Fe2InSi (#123), ferromagnetically ordered | PBEsol | net spin moment 0.35 Bohr magnetons per atom
Fe3Pd3Ni2 (#47) | WC | net spin moment 1.40 Bohr magnetons per atom
Ni4Au3 (#139), ferromagnetically ordered | WC | net spin moment 0.31 Bohr magnetons per atom
FeCo2Ga3 (#123), +3% (001) biaxial strain | PBEsol | net spin moment 0.02 Bohr magnetons per atom
NdNi4Sn (#65) | r²SCAN | net spin moment 0.50 Bohr magnetons per atom
Hf4CrC2N3 (#107) | HISS (remark: not the ground state) | net spin moment 0.25 Bohr magnetons per atom
Ni7Cu2 (#162), at 12 GPa | v2-sregTM | net spin moment 0.42 Bohr magnetons per atom
Mn3Cr5Fe3Si5 (#160), +1.5% (0001) biaxial strain | PBEsol (remark: doubtful) | net spin moment 0.00 Bohr magnetons per atom
Ca3Ir2O6 (#167), lattice parameters set to Ca3Co2O6 values | PBEsol | net spin moment 0.05 Bohr magnetons per atom
Co2AgCu (#99) | PBEsol | net spin moment 0.77 Bohr magnetons per atom
HfMoSn2Se8 (#12), -1.5% (010) biaxial strain | HSE06 | net spin moment 0.16 Bohr magnetons per atom
Gd2Pd6In (P-3m1), +1.5% uniaxial strain along [0001] | EV93 | net spin moment 1.59 Bohr magnetons per atom
Mn3Sn (#194) | r²SCAN | net spin moment 2.80 Bohr magnetons per atom
UPd2Si2 (#139), +3.6% (001) biaxial strain | HSE06 | net spin moment 0.00 Bohr magnetons per atom
CaRuPb2O6 (#148), uniaxially strained by +4.5% along [1-100], zero transverse strain | HSE06 | net spin moment 0.20 Bohr magnetons per atom
Sr2FeCuO4 (#12), at 3 GPa | HSE06 | net spin moment 0.00 Bohr magnetons per atom
FeNiSi (#194) | PBEsol+SOC | net spin moment 0.51 Bohr magnetons per atom
RhCo3Ag3Cu (#115), -2.25% (110) biaxial strain | PBEsol | net spin moment 0.73 Bohr magnetons per atom
BaMn3O4 (#65), lattice parameters set to BaCu3O4 values | PBEsol (remark: doubtful) | net spin moment 1.29 Bohr magnetons per atom
CePtIn2 (#63) | r²SCAN | net spin moment 0.23 Bohr magnetons per atom
La2CrIr3P4 (#115) | optB88-vdW | net spin moment 0.26 Bohr magnetons per atom
Cr3Se4 (#2), -1.5% (001) biaxial strain | HISS | net spin moment 0.00 Bohr magnetons per atom
U3O8 (#65), +1.5% (010) biaxial strain | PBEsol+SOC (remark: doubtful) | net spin moment 0.10 Bohr magnetons per atom
USb2 (#129) | TASK (remark: not the ground state) | net spin moment 0.69 Bohr magnetons per atom